DFT results

compound & case & theory & remark & shortest C–Co interatomic distance involving the solute [Å] & shortest C–Ti interatomic distance involving the solute [Å] & shortest C–Si interatomic distance involving the solute [Å] & C solute charge from Bader analysis [e] & Voronoi volume of the C solute [Å^3] \\
\hline
C_Si substitutional defect at the coincidence-site interface of B20-type CoSi(001) and Ti-terminated TiN(111) & minimum-energy site, areal solute density 1/1.15 nm⁻², commensurate 6:15 surface cells, θ = 0°, ε(TiN) = 1.5%, -2.4% & r2SCAN & an idealized interface, with no sites tried inside the TiN; may not be fully relaxed; the host has moments that may be an artifact; the interface was relaxed in a higher electronic state & 1.85 & 2.21 & 2.46 & -1.03 & 9.0 \\